Task: estimate the DD-PBE0 on HSE06 geometries result for vanadium incorporated on the silicon sublattice paired with chlorine incorporated on the carbon sublattice in 4H-silicon carbide (4H polytype, charge 0, spin 1, on the quasi-cubic site of C and the quasi-cubic site of Si, about Cs symmetry, nucleus: Si with 4 C at 1.84 to 1.90 Å, 3.17 Å from the atom with the most spin, mean of 2 alike) (remark: the isotropic part lacks core polarization).
Answer: isotropic ²⁹Si hyperfine coupling a -6.65 MHz and axial ²⁹Si hyperfine coupling b (A∥ = a + 2b) -0.59 MHz